DFT results

r²SCAN gives rhombohedral Fe3 Mn1 Zr2 in R-3m, no. 166 a C11 of 261 GPa, a C12 of 87.9 GPa, a C13 of 64.5 GPa, a C33 of 247 GPa, a C44 of 72.3 GPa and a C14 of 6.9 GPa.
r²SCAN gives rhombohedral Au1 Cr1 Se2 in R-3m, no. 166 a C11 of 89.3 GPa, a C12 of 31.7 GPa, a C13 of 54.1 GPa, a C33 of 266 GPa, a C44 of 10.3 GPa and a C14 of 1.9 GPa.
r²SCAN+rVV10 predicts that SiCl4 in P21/c has a C44 of 5.7 GPa, a C55 of 5.0 GPa, a C66 of 5.4 GPa, a C15 of 1.4 GPa, a C25 of -1.0 GPa and a C35 of 0.5 GPa.
r²SCAN gives cubic O8 Sn1 Sr6 in Fm-3m, no. 225 a C11 of 174 GPa, a C12 of 51.5 GPa and a C44 of 51.8 GPa.
r²SCAN gives orthorhombic V1 Zn1 in Cmme, no. 67 a C44 of 38.0 GPa, a C55 of 109 GPa and a C66 of 87.6 GPa.
r²SCAN predicts that tetragonal Al2 Mg1 Rh4 Sc1 in P4/mmm, no. 123 has a C11 of 301 GPa, a C12 of 117 GPa, a C13 of 109 GPa, a C33 of 310 GPa, a C44 of 89.5 GPa and a C66 of 103 GPa.
r²SCAN gives rhombohedral Ca4 Ga1 Zn2 in R-3m, no. 166 a C11 of 55.3 GPa, a C12 of 21.5 GPa, a C13 of 13.2 GPa, a C33 of 55.7 GPa, a C44 of 16.5 GPa and a C14 of -2.1 GPa.
r²SCAN gives orthorhombic Co1 La4 Pd3 in Pmm2, no. 25 a C44 of 28.2 GPa, a C55 of 15.9 GPa and a C66 of 24.0 GPa.
r²SCAN+U gives triclinic F6 Ga1 Ti1 in P-1, no. 2 a C44 of 56.6 GPa, a C55 of 57.3 GPa, a C66 of 35.4 GPa, a C14 of -26.4 GPa, a C15 of 8.8 GPa and a C16 of 0.5 GPa.
r²SCAN predicts that monoclinic B8 La2 O15 in P2/c, no. 13 has a C46 of 20.3 GPa.
r²SCAN gives hexagonal As2 Ti1 Zr1 in P63mc, no. 186 a C11 of 193 GPa, a C12 of 80.6 GPa, a C13 of 92.8 GPa, a C33 of 216 GPa and a C44 of 116 GPa.
r²SCAN gives tetragonal Pt2 Rh1 Ta3 in P4/mmm, no. 123 a C11 of 472 GPa, a C12 of 133 GPa, a C13 of 175 GPa, a C33 of 460 GPa, a C44 of 143 GPa and a C66 of 39.2 GPa.